Computed values

Task: estimate the rev-vdW-DF2 result for Ir(CO) on CO/Ir(111) at a precoverage of 5.8 CO/nm² (slab cell with a surface area of 1.03 nm²).
Answer: shortest bond from adsorbate Ir to surface Ir 2.50 Å, Ir-C bond length within the adsorbate 1.85 Å and C-O bond length within the adsorbate 1.16 Å